- monoclinic hafnium(IV) oxide [P2₁/c], Cr substitutional on Hf (CrHf), charge 0, spin 1, about C1 symmetry, nucleus: Hf with 7 O at 2.05 to 2.26 Å, 3.28 Å from the atom with the most spin: HSE06 (remark: hardly checked against measurements for such a metal; the isotropic part lacks core polarization) A_iso(¹⁷⁷Hf) 6.56 MHz, dipolar ¹⁷⁷Hf hyperfine coupling constant T (A∥ = a_iso + 2T) 0.39 MHz
- AlPtLu [Pnma], r2SCAN structure, axes b < a < c: HSE06 ballistic conductance per unit area across the (111) plane 0.426 ×10¹⁵ S/m²
- splitting of adsorbed SiCl₂F into adsorbed SiClF and one chlorine adatom on the silicon-terminated (101̄1) plane of hexagonal MoSi₂: rev-vdW-DF2 (remark: the saddle has no imaginary mode on a rigid slab) transition-state Si–Cl bond length for the bond being broken 2.38 angstrom, net Bader charge of the adsorbate at the transition state -0.54 e, ΔE_ZPE‡ for the forward reaction -0.01 eV
- substitutional Mg_Hf in a Mo(110)/m-HfO₂(010)/Mo(110) stack with 5.6 excess O atoms per nm², 3.2 Å from the electrode's outer plane at interface 1, in the monoclinic HfO2, at a site bonded to 7 O, 9.4×10¹³ per cm²: PBEsol (remark: one site in one model) number of electrons transferred from the defect to the electrode (Bader) -0.64, Bader charge on Mg 1.75 e
- gas-phase dissociative ionization e⁻ + BMe2(OH2) → BMe(OH2) + CH3⁺ + 2 e⁻: r2SCAN-D4//ωB97X-D3(BJ) (remark: not checked against measurements; a ligand is only loosely held, with no true bond) thermochemical threshold at 0 K 13.61 eV
- dissociative attachment process e + CH₂SiH₃ → H⁻ + SiH₂CH₂ in the gas phase, parent molecule: silylmethyl radical: CCSD(T)//ωB97X-D3(BJ) (remark: not checked against measurements) thermochemical threshold at 0 K 1.62 eV
- PtAl2 [Fm-3m], fluorite-type structure, in shear on (001) along [100], other stresses relaxed: r²SCAN strain energy at 1.4% shear strain 0.5 meV per atom, strain energy at 3.5% shear strain 3.3 meV per atom, strain energy at 7% shear strain 12.2 meV per atom, strain energy at 8.8% shear strain 18.1 meV per atom
- gaseous c-C4F8⁻, doublet, anion of: octafluorocyclobutane: ωB97X-D3(BJ) Hirshfeld net atomic charge on each fluorine -0.14 e, Hirshfeld net atomic charge on each carbon 0.03 e, integrated spin density on each F atom (Hirshfeld partitioning) 0.06, integrated spin density on each C atom (Hirshfeld partitioning) 0.14
- amorphous In-Ga-Zn oxide (In:Ga:Zn = 1:1:2), O atom (bonded to 1 In, 1 Ga and 2 Zn; 2.89 Å from the defect) at an O vacancy (charge 0; the missing O was bonded to 2 Ga and 1 Zn; nearest metals Ga at 1.4 Å, Ga at 1.4 Å, Zn at 2.1 Å, In at 3.1 Å and Zn at 3.2 Å): r²SCAN (remark: not checked against measurements; a learned potential made the glass; with the core hole its sign may differ) ΔEB(O 1s, initial state) with respect to the pristine-film O average -0.17 eV, initial-state O 1s core-level binding energy shift relative to the same atom in the defect-free structure -0.43 eV
- elementary step CH₃CHCHC* → CH₂CHCHC* + H* on the Al-terminated (110) surface of γ-TiAl: rev-vdW-DF2 transition-state C–H bond length for the bond being broken 1.55 angstrom, ν_imag of the transition state (magnitude, slab frozen) 1306 cm⁻¹, net Bader charge of the adsorbate at the transition state -2.46 e, ΔE_ZPE‡ for the forward reaction -0.18 eV
- amorphous InGaZnO4, In atom (bonded to 6 O; 3.85 Å from the defect) at an O vacancy (charge +2; the missing O was bonded to 3 In and 1 Zn; nearest metals In at 2.2 Å, Zn at 2.3 Å, In at 2.4 Å, In at 2.6 Å and Ga at 3.1 Å): r²SCAN (remark: not checked against measurements; a learned potential made the glass; without the cell's charged background, about 0.2 eV higher per unit of positive charge; with the core hole its sign may differ) ΔEB(In 1s, initial state) with respect to the pristine-film In average 0.49 eV, initial-state In 1s core-level binding energy shift relative to the same atom in the defect-free structure 0.47 eV
- the gas-phase dissociative ionization e⁻ + Ga(O)Me → GaMe⁺ + O + 2 e⁻: CCSD(T)//ωB97X-D3(BJ) (remark: not checked against measurements) thermochemical threshold at 0 K 12.33 eV
- amorphous SiO2 with 4.1 OH per nm², bis(ethylcyclopentadienyl)ruthenium adsorbed on a full inhibitor layer of HCOOH (bound by HCOOH + OH* → CHO2* + H2O; 4.1 per nm²), less one molecule per cell,, 1.45 nm² cell, gas at 10 Pa: transition-state theory on optB88-vdW//r2SCAN+rVV10 (remark: not checked against measurements; one patch of a glass that a learned potential made; the slab has a lower form; with estimated vibrations) log10 of the equilibrium fractional coverage by the intact molecule at 250 °C, ignoring reactions -5.3
- ZB indium monophosphide, La substitutional on In (LaIn), neutral, 1e20 defects/cm³: r2SCAN + T-matrix and Boltzmann transport (remark: this method missed its lab check) κL at 200 K 28.0 W/(m K), κL at 400 K 16.3 W/(m K), κL at 600 K 11.4 W/(m K)
- free-standing Hf₀.₅Zr₀.₅O₂ slab (parent phase: tetragonal P42/nmc, orientation: (110), cation layers: 6), indexed on a 3.6 × 3.6 × 5.2 Å cell, Hf and Zr in alternate planes, 2×1 cell, bare, held to its symmetry: HSE06 on r2SCAN+rVV10 geometries (remark: this method missed its lab check; keeps its phase only while its symmetry is held; the k-mesh can miss a band edge) ionisation potential from the bulk valence band maximum averaged over the two faces 8.89 eV
- hydrogenated amorphous silicon carbonitride (SiCN:H) with 39% H (modelled as Si36N22C28H54), reaction Si-H + CH3OH → Si-OCH3 + H2 of one molecule with one Si-H bond, at one 1.49 Å bond picked for a low product, with the attacked Si bonded to 1 H, 1 N and 2 C, and the leaving H to 1 Si: PBE0-D3(BJ) on r2SCAN+rVV10 geometries (remark: barely checked against measurements; the glass is a bond-switching model; probably about 0.2 eV too low, to judge by coupled cluster on molecules) relative TS energy ΔETS (w.r.t. the gas-phase reactant and guest-free glass) 1.25 eV, ETS − E(lowest state of the molecule beside the bond) 1.80 eV
- amorphous mixed oxide of indium, gallium and zinc in the atomic proportions 2:1:1, In atom (neighbours O at 2.08, 2.17, 2.23 and 2.24 Å; H at 1.87 Å; nearest metal Zn at 3.32 Å; 1.87 Å from the defect) at an O vacancy holding one H (charge +1; as H on metal; the missing O was bonded to 2 In and 1 Ga; nearest metals In at 2.1 Å, In at 2.4 Å, Zn at 2.6 Å, Ga at 2.7 Å and Zn at 3.1 Å): LAK ΔSCF on r2SCAN geometries (remark: not checked against measurements; a learned potential made the glass; without the cell's charged background, about 0.2 eV higher per unit of positive charge) EB(In 3d) − ⟨EB(In 3d, defect-free film)⟩ 0.34 eV
- individual F atom on the (100) surface of Cu: r2SCAN+rVV10 nearest Cu neighbor distance at the minimum-energy binding site 1.95 angstrom, adatom height at the lowest-energy site, relative to the outermost atom of the clean surface 1.53 angstrom, q_Bader at the most stable adsorption site -0.72 e, abs(μ_spin) on the adatom (Hirshfeld, lowest site) 0.00 μB
- germanium [Fd3̄m], in shear on (111) along [-1-12], other stresses relaxed: r²SCAN true shear stress at a shear strain of 21% 9.22 GPa
- bare (110)-oriented molybdenum surface, ordered monolayer of the carboxylic acid C3H6O2 (R-COOH → RCOO* + ½ H2, R = ethyl), 4.77 molecules per nm², 1 per cell: optB88-vdW on rev-vdW-DF2 geometries (remark: this kind of calculation missed its lab check; such changes were mostly too negative; noisy by about 0.05 eV; a carboxylate has bent over, and binds through its carbon too) coating-induced work function change -0.86 eV
- bare TiN(100) slab, reaction [C2H3O2]* + MoO2Br2 → Br* + [C2H3O2]MoO2Br* at a full inhibitor layer of acetic acid (bound by AcOH → C2H3O2* + ½ H2; 5.6 per nm²), 1.78 nm² cell, gas at 10 Pa: transition-state theory on rev-vdW-DF2//r2SCAN+rVV10 (remark: not checked against measurements; from a constrained structure, not a true saddle; in the adsorbed product the ligand only bridges to the surface; the adsorbed precursor is ionized, so this holds only at about one per cell; the constraint may raise the top; the product can fall back, so it assumes a further step that takes 1 s; with estimated vibrations) common logarithm of the net per-site reaction rate in s⁻¹ at 250 °C, competition from other reactions ignored -15.9, common logarithm of the net per-site reaction rate in s⁻¹ at 400 °C, competition from other reactions ignored -15.8, common logarithm of the net per-site reaction rate in s⁻¹ at 550 °C, competition from other reactions ignored -15.6
- gas-phase dissociation SiH3(iBu) → SiH3 + iBu: r2SCAN-D4//ωB97X-D3(BJ) (remark: not checked against measurements) bond dissociation energy D_0 3.27 eV
- bare MgO(100), etch step *OH + *OH → *O + H2O(g) (H2O forming from OH and a neighbouring OH; once the site has reacted with 2 HBr), 1.41 nm² cell: rev-vdW-DF2//r2SCAN+rVV10 (remark: not checked against measurements) E_des of the gaseous product 1.11 eV
- HCOOH at the OH-terminated 4H-SiC(0001) surface, one OH per topmost Si, coverage 1.02 per nm², intact: RPBE-D3//r2SCAN+rVV10 (remark: not checked against measurements; an idealized termination) E_ads (negative for stable adsorption) -0.47 eV